Calculated properties

Calculations on the reaction Si-O + HF → Si-F + H-O of one molecule with one Si-O bond in amorphous MgSiO3 (mean over 3 typical bonds) with PBE0-D3(BJ) on r2SCAN+rVV10 geometries (remark: barely checked against measurements; a learned potential made the glass; probably about 0.2 eV too low, to judge by coupled cluster on molecules; the search is unsure in glasses with a metal; many such bonds gave no path; at some sites the attacked bond doesn't fully break; at some sites a higher saddle may lie on the way) yield a transition-state energy (relative to the free gas and the empty glass) of 1.48 eV. Calculations on the reaction Mo(NtBu)2(NMe2)2 → Mo(NtBu)2(NMe2)* + NMe2* (Mo(NtBu)2(NMe2)2 = bis(tert-butylimido)bis(dimethylamido)molybdenum) at a full inhibitor layer of 3-hexyne (bound by hexyne → C6H9* + ½ H2; 2.8 per nm²) on pristine (100) surface of TiN (surface cell area 1.78 nm²) with r2SCAN+rVV10 (remark: not checked against measurements; an unconfirmed saddle; its electronic state is in doubt; the inhibitors move aside, over an unknown barrier) yield a transition-state energy (relative to the separated reactants) of 1.44 eV, an activation barrier (from the adsorbed state) of 2.22 eV and a shift of the transition-state energy by the inhibitor (inhibited less uninhibited surface, each at its best site) of 4.46 eV. Calculations on the reaction N-H* + MoCl5 → N-MoCl4* + HCl at a full inhibitor layer of pivalic acid (bound by tBuCOOH + NH2* → C5H9O2* + NH3; 3.4 per nm²) on amorphous Si3N4 with 4.3 NH2 and 4.3 NH per nm² (1.16 nm² cell) with rev-vdW-DF2//r2SCAN+rVV10 (remark: not checked against measurements; from a constrained structure, not a true saddle; its edge-sharing tetrahedra may be unusually reactive; one patch of a glass that a learned potential made; the slab has a lower form) yield a transition-state energy (relative to the separated reactants) of 5.25 eV, an activation barrier (from the adsorbed state) of 5.74 eV and a shift of the transition-state energy by the inhibitor (inhibited less uninhibited surface, each at its best site) of 6.09 eV. With optB88-vdW//r2SCAN+rVV10, we obtain for the reaction Ru(EtCp)(NC4H4) → C11H12NRu* + H* (by C-H scission; Ru(EtCp)(NC4H4) = (ethylcyclopentadienyl)(pyrrolyl)ruthenium) at a full inhibitor layer of aniline (bound by aniline → C6H6N* + ½ H2; 1.9 per nm²) on bare Ru(0001) (1.57 nm² cell) (remark: not checked against measurements; a spectator ligand has slipped on or left its metal; the inhibitors move aside, over an unknown barrier) a transition-state energy (relative to the separated reactants) of -0.80 eV, an activation barrier (from the adsorbed state) of 0.93 eV and a shift of the transition-state energy by the inhibitor (inhibited less uninhibited surface, each at its best site) of 2.13 eV. Calculations on the reaction O-H* + HfCl4 → O-HfCl3* + HCl (first ligand exchange) on hydroxylated monoclinic HfO2(-111), with 2.3 terminal OH and 2.3 bridging OH per nm² (1.31 nm² cell) with rev-vdW-DF2//r2SCAN+rVV10 (remark: r2SCAN+rVV10 missed its lab check on barriers; a lower path may exist) yield a transition-state energy (relative to the separated reactants) of -1.44 eV and a reverse barrier (from an intermediate) of 1.08 eV. With rev-vdW-DF2//r2SCAN+rVV10, we obtain for the reaction O-H* + Ru(PhEt)(Et-chd) → O-Ru(PhEt)(Et-chd·H)* (Ru(PhEt)(Et-chd) = (1-ethyl-1,4-cyclohexadiene)(ethylbenzene)ruthenium) at a full inhibitor layer of (dimethylamino)trimethylsilane (bound by SiMe3(NMe2) + H* → SiC3H9* + C2H7N; 0.7 per nm²) on SiOCH model surface of methylated a-SiO<sub>2</sub> (2.8 Si-CH<sub>3</sub>/nm², 1.4 OH/nm²) (surface cell area 1.45 nm²) (remark: not checked against measurements; a spectator ligand has slipped on or left its metal; one patch of a glass that a learned potential made; the slab may have a lower form) a transition-state energy (relative to the separated reactants) of 1.43 eV and a shift of the transition-state energy by the inhibitor (inhibited less uninhibited surface, each at its best site) of 0.88 eV. With r2SCAN+rVV10, we obtain for the reaction N-H* + HfCl4 → N-HfCl3* + HCl (first ligand exchange) on θ-TaN(0001), with a full layer of NH in the places of the next N (0.89 nm² supercell) (remark: this method missed its lab check on barriers) a transition-state energy (relative to the separated reactants) of -1.14 eV. Calculations on the reaction Ru(cymene)(chd) → Ru(cymene)* + chd* (with further changes of bonds; Ru(cymene)(chd) = (1,3-cyclohexadiene)(p-cymene)ruthenium) on clean TiSi<sub>2</sub>(001) with the C54 structure (surface cell area 1.57 nm²) with RPBE//r2SCAN+rVV10 (remark: r2SCAN+rVV10 missed its lab check on barriers; a higher saddle may lie on the way; the slab has a lower form) yield a transition-state energy (relative to the separated reactants) of -0.24 eV. Calculations on the reaction [C6H5N]H* + SiH2(NEt2)2 → [C6H5N]SiH2(NEt2)* + HNEt2 (SiH2(NEt2)2 = bis(diethylamino)silane) at a full inhibitor layer of aniline (bound by aniline → C6H6N* + ½ H2; 2.6 per nm²) on bare Mo(110) (1.54 nm² cell) with optB88-vdW//r2SCAN+rVV10 (remark: not checked against measurements; an unconfirmed saddle) yield a transition-state energy (relative to the separated reactants) of 0.70 eV and an activation barrier (from the adsorbed state) of 1.62 eV. With rev-vdW-DF2//r2SCAN+rVV10, we obtain for the reaction O-H* + RuO4 → O* and (RuO4·H)* on Cu<sub>2</sub>O(100) model of the Cu native oxide, with 5.6 bridging OH sites per nm² (surface cell area 1.43 nm²) (remark: r2SCAN+rVV10 missed its lab check on barriers) a transition-state energy (relative to the separated reactants) of -0.87 eV. Calculations on the reaction Hf(NEtMe)4 → Hf(NEtMe)3* + NEtMe* (Hf(NEtMe)4 = tetrakis(ethylmethylamido)hafnium) at a full inhibitor layer of pyridine (bound by pyridine → C5H4N* + ½ H2; 4.7 per nm²), less one molecule per cell, on clean Cu(111) (surface cell area 1.48 nm²) with r2SCAN+rVV10 (remark: not checked against measurements; from a constrained structure, not a true saddle) yield a transition-state energy (relative to the separated reactants) of 2.37 eV, an activation barrier (from the adsorbed state) of 3.51 eV and a shift of the transition-state energy by the inhibitor (inhibited less uninhibited surface, each at its best site) of 3.89 eV. With rev-vdW-DF2 on r2SCAN+rVV10 geometries, we obtain for the reaction P=O + H2O → P(OH)-OH of one molecule with one P=O bond in phosphosilicate glass (PSG) with P:Si = 1:8 (Si<sub>32</sub>P<sub>4</sub>O<sub>74</sub> model) (lowest among the bonds of this kind examined) (remark: barely checked against measurements; the glass is a bond-switching model; probably about 0.2 eV too low, to judge by coupled cluster on molecules) a transition-state energy (relative to the free gas and the empty glass) of 0.74 eV. With r2SCAN+rVV10, we obtain for the reaction Si-CH3 + NH3 → Si-NH2 + CH4 of one molecule with one Si-CH3 bond in hydrogenated amorphous SiCN with 39 atomic percent hydrogen (simulated as Si<sub>36</sub>N<sub>22</sub>C<sub>28</sub>H<sub>54</sub>) (3 typical bonds, averaged) (remark: barely checked against measurements; the glass is a bond-switching model; probably about 0.2 eV too low, to judge by coupled cluster on molecules) a transition-state energy (relative to the free gas and the empty glass) of 2.17 eV. Calculations on the reaction O-[C3H9Si]* + HfCl4 → O-HfCl3* + [C3H9Si]Cl at a full inhibitor layer of (dimethylamino)trimethylsilane (bound by SiMe3(NMe2) + H* → SiC3H9* + C2H7N; 3.4 per nm²) on amorphous InGaZnO<sub>4</sub> with 6.9 OH/nm² (surface cell area 1.16 nm²) with r2SCAN+rVV10 (remark: not checked against measurements; one patch of a glass that a learned potential made; the slab has a lower form) yield a transition-state energy (relative to the separated reactants) of 1.49 eV, an activation barrier (from the adsorbed state) of 1.87 eV, a reaction energy (from the separated reactants to the adsorbed products) of 1.41 eV and a reaction energy (from the separated reactants to the separated products) of -0.02 eV. With r2SCAN+rVV10, we obtain for the reaction [C11H19O2]* + Hf(NMe2)4 → NMe2* + [C11H19O2]Hf(NMe2)3* (Hf(NMe2)4 = tetrakis(dimethylamido)hafnium) at a full inhibitor layer of 2,2,6,6-tetramethyl-3,5-heptanedione (enol) (bound by Hthd → C11H19O2* + ½ H2; 1.3 per nm²) on clean W(110) (surface cell area 1.48 nm²) (remark: not checked against measurements; from a constrained structure, not a true saddle) a transition-state energy (relative to the separated reactants) of 4.14 eV and an activation barrier (from the adsorbed state) of 5.07 eV. With r2SCAN on r2SCAN+rVV10 geometries, we obtain for the reaction Si-O + HF → Si-F + H-O of one molecule with one Si-O bond in amorphous Si4O5N2 (at one 1.64 Å bond picked for a low transition state, with the attacked Si bonded to 3 O and 1 N, and the leaving O to 2 Si at an angle of 94° to the bond) (remark: barely checked against measurements; a learned potential made the glass; probably about 0.2 eV too low, to judge by coupled cluster on molecules) a transition-state energy (relative to the free gas and the empty glass) of 0.25 eV and an activation barrier (from the molecule's lowest state beside the bond) of 0.65 eV. With HSE06-D3(BJ)//r2SCAN+rVV10, we obtain for the reaction GaMe3 → GaMe2* + Me* (GaMe3 = trimethylgallium) on amorphous Al2O3 with 7.2 OH per nm² (1.11 nm² cell) (remark: r2SCAN+rVV10 missed its lab check on barriers; one patch of a glass that a learned potential made; other bonds change too; the slab has a lower form) a transition-state energy (relative to the separated reactants) of 0.32 eV. With rev-vdW-DF2//r2SCAN+rVV10, we obtain for the reaction MoCl5 → MoCl4* + Cl* at a full inhibitor layer of acetylacetone (enol) (bound by Hacac → C5H7O2* + ½ H2; 2.7 per nm²), less one molecule per cell, on clean Co(0001) (surface cell area 1.47 nm²) (remark: not checked against measurements) a transition-state energy (relative to the separated reactants) of -3.05 eV, an activation barrier (from the adsorbed state) of 0.94 eV and a reaction energy (from the separated reactants to the adsorbed products) of -3.37 eV. Calculations on the reaction SiMe2(NMe2)2 → SiMe2(NMe2)* + NMe2* (SiMe2(NMe2)2 = bis(dimethylamino)dimethylsilane) on a-MoO<sub>3</sub> surface (4.1 OH nm⁻²) representing the native oxide of molybdenum (surface cell area 1.46 nm²) with r2SCAN+rVV10 (remark: this method missed its lab check on barriers; a structure isn't fully relaxed; one patch of a glass that a learned potential made) yield a transition-state energy (relative to the separated reactants) of -0.08 eV. With r2SCAN on r2SCAN+rVV10 geometries, we obtain for the reaction Si-O + H2O → Si-OH + H-O of one molecule with one Si-O bond in amorphous Y2Si2O7 (at one 1.57 Å bond picked for a low transition state, with the attacked Si bonded to 4 O, and the leaving O to 1 Si and 1 Y at an angle of 139° to the bond) (remark: barely checked against measurements; a learned potential made the glass; other bonds change too; probably about 0.2 eV too low, to judge by coupled cluster on molecules; the search is unsure in glasses with a metal; the highest of 2 saddles; the attacked bond doesn't fully break; includes a lasting rearrangement of the glass; a higher saddle may lie on the way) a transition-state energy (relative to the free gas and the empty glass) of 0.17 eV. With ωB97M-V//r2SCAN+rVV10, we obtain for the reaction OH* + aniline → NHPh* + H2O on OH-terminated hexagonal La<sub>2</sub>O<sub>3</sub>(0001) at a coverage of 10.0 OH nm⁻² (surface cell area 1.20 nm²) (remark: r2SCAN+rVV10 missed its lab check on barriers; the slab has a lower form; the surface has many forms, and lower ones may exist) a transition-state energy (relative to the separated reactants) of -0.62 eV. Calculations on the reaction Si-H + H2O → Si-OH + H2 of one molecule with one Si-H bond in hydrogenated amorphous SiCN with 21 atomic percent hydrogen (simulated as Si<sub>46</sub>N<sub>32</sub>C<sub>26</sub>H<sub>28</sub>) (scission of one typical 1.49 Å bond, first shell of attacked Si: 1 H + 1 N + 2 C, of departing H: 1 Si) with r2SCAN on r2SCAN+rVV10 geometries (remark: barely checked against measurements; the glass is a bond-switching model; this glass's gap and easiest reactions may be those of defects; probably about 0.2 eV too low, to judge by coupled cluster on molecules) yield a transition-state energy (relative to the free gas and the empty glass) of 1.60 eV. With HSE06-D3(BJ)//r2SCAN+rVV10, we obtain for the reaction O-H* + TiCl4 → O-TiCl3* + HCl at a full inhibitor layer of bis(dimethylamino)dimethylsilane (bound by SiMe2(NMe2)2 + H* → SiC4H12N* + C2H7N; 2.0 per nm²) on amorphous TiO<sub>2</sub> with 4.1 OH/nm² (surface cell area 1.46 nm²) (remark: not checked against measurements; from a constrained structure, not a true saddle; one patch of a glass that a learned potential made; the products lie above the transition state) a transition-state energy (relative to the separated reactants) of -0.40 eV and a shift of the transition-state energy by the inhibitor (inhibited less uninhibited surface, each at its best site) of 0.90 eV. Calculations on the reaction [C4H10O3P]* + Ru(tmm)(CO)3 → [C4H10O3P]Ru(tmm)(CO)2* + CO (Ru(tmm)(CO)3 = tricarbonyl(trimethylenemethane)ruthenium) at a full inhibitor layer of butylphosphonic acid (bound by BuPO3H2 + H* → PC4H10O3* + H2; 5.1 per nm²) on H-capped silicon (100)-(2×1) surface, one H on each atom of the dimers (surface cell area 1.18 nm²) with optB88-vdW//r2SCAN+rVV10 (remark: not checked against measurements; from a constrained structure, not a true saddle) yield a transition-state energy (relative to the separated reactants) of 5.47 eV and an activation barrier (from the adsorbed state) of 6.08 eV.